A substitutional silicon impurity at the germanium site in ZnMg3Ge2O8 (space group R-3m, No. 166) (1 in every 4 substituted) was studied in B3PW91, where its computed widest gap near the Fermi level equals 4.870 eV and its computed gap between filled and empty levels equals 4.870 eV.

Within RPA@r2SCAN, TiCu4Al intermetallic (space group Cmmm, No. 65) is found to have an energy of formation of -0.20 eV/atom.

A 2D sheet of Bi2STeI2 (space group Pm, No. 6) (1-layer-thick film) was studied in r2SCAN+D3(BJ), where its energy of formation equals -0.50 eV/atom.

L12 FeNi3 (space group Pm-3m, No. 221) was studied in r2SCAN-L, where its density of states within about 0.4 eV of the Fermi level equals 0.782 states/eV per atom, its spin polarisation near the Fermi level equals -62.83 % and its largest spin moment on one atom equals 2.925 μB. As measured, it has an ordered moment of 2.97 μB (Cu3Au type, for Fe, ordered, neutron diffraction).

Within r2SCAN meta-GGA, CoPd intermetallic (space group P-6m2, No. 187) is found to have a lattice constant a of 2.672 Å, a lattice constant c of 16.99 Å, a density of 10.45 g/cm³, a mean distance to the nearest neighbour of 2.546 Å and a shortest distance between two atoms of 2.437 Å.

A 2D sheet of palladium vanadium sulfide Pd3V2S8 (space group P-3m1, No. 164) (1-layer-thick film) was studied in vdW-DF, where its ionization energy equals 6.91 eV.

A substitutional antimony impurity at the tantalum site in 211 MAX phase AlTa2C (1 in every 16 substituted) was studied in vdW-DF-cx, where its density of states within about 0.4 eV of the Fermi level equals 0.358 states/eV per atom.

Within r2SCAN+rVV10, CoNiCu3Al5 intermetallic (space group P4mm, No. 99) is found to have a density of states within about 0.4 eV of the Fermi level of 0.201 states/eV per atom, a spin polarisation near the Fermi level of 9.18 % and a largest spin moment on one atom of 0.850 μB.